Calculated properties

## epsilon-FeSi, Cu-on-Fe substitution (Cu_Fe), 1 in 16
LDA results
computed energy gap between occupied and unoccupied states: 0.000 eV

## CdZn₂O₃ [Pm, #6], N-on-O substitution (N_O) (site 4 of 6), 8.33% N
BLYP results
computed energy gap between occupied and unoccupied states: 0.000 eV

## In8P5As3 [P3m1], neutral In vacancy (site 2 of 8), 48-atom cell
PBEsol0 results
remark: doubtful: the moment doesn't fit the electron count, so bands are partly filled on this k-mesh
computed energy gap between occupied and unoccupied states: 0.000 eV
net spin magnetisation per cell: 2 μB
highest spin magnetic moment among all atomic sites: 0.344 μB

## orthorhombic SrGe₂, neutral vacancy on the Ge sublattice (V_Ge) (site 1 of 3), 24-atom cell
r2SCAN results
computed energy gap between occupied and unoccupied states: 0.138 eV

## MgV₂HfO₆ [R3, #146], neutral vacancy on the O sublattice (v_O) (site 1 of 2), 40-atom cell
HSEsol results
computed energy gap between occupied and unoccupied states: 0.927 eV
net spin magnetisation per cell: 16 μB
highest spin magnetic moment among all atomic sites: 1.696 μB

## scrutinyite (PbO₂), Ge-on-Pb substitution (Ge_Pb), 1 in 8
LAK results
computed energy gap between occupied and unoccupied states: 0.000 eV

## ramsdellite TiO₂, Au-on-Ti substitution (Au_Ti), 1 in 8
r2SCAN results
computed energy gap between occupied and unoccupied states: 0.544 eV

## ordered GaSe₀.₅S₀.₅ [P6̄m2, #187], Ge-on-Ga substitution (Ge_Ga) (site 2 of 4), 1 in 24
HSE12 results
computed energy gap between occupied and unoccupied states: 0.385 eV
highest spin magnetic moment among all atomic sites: 0.172 μB

## Mg₃Cd₂HgS₆ [P3m1, #156], Au-on-Hg substitution (Au_Hg), 1 in 4
HSE06 results
computed energy gap between occupied and unoccupied states: 0.000 eV

## AlBNP [R3m], neutral B vacancy, 64-atom cell
HSE06+D3(BJ) results
computed energy gap between occupied and unoccupied states: 0.000 eV

## Mg5NiO6 [C2/m], neutral Mg vacancy (site 1 of 3), 36-atom cell
HSE06 results
computed energy gap between occupied and unoccupied states: 0.000 eV
net spin magnetisation per cell: 4 μB
highest spin magnetic moment among all atomic sites: 1.504 μB

## Pd₈ON₁₅ [R3̄, #148], close pair
HSE06 results
computed energy gap between occupied and unoccupied states: 0.000 eV

## Na₂Pd₃O₄ [Immm, #71], neutral vacancy on the Na sublattice (V_Na), 36-atom cell
HSE06 results
computed energy gap between occupied and unoccupied states: 0.000 eV

## K₂Li₄AsSb [Pmm2, #25], Si-on-Sb substitution (Si_Sb), 1 in 4
DD-PBE0 results
computed energy gap between occupied and unoccupied states: 0.851 eV
net spin magnetisation per cell: 1 μB
highest spin magnetic moment among all atomic sites: 0.326 μB

## Ag₄Cd₂Sn₂Te₇Se [Cm, #8], far pair
LDA results
computed energy gap between occupied and unoccupied states: 0.000 eV

## BaOsF₆ [R3̄m, #166], Sr-on-Ba substitution (Sr_Ba), 1 in 4
HSE06 results
computed energy gap between occupied and unoccupied states: 2.180 eV
net spin magnetisation per cell: 8 μB
highest spin magnetic moment among all atomic sites: 1.251 μB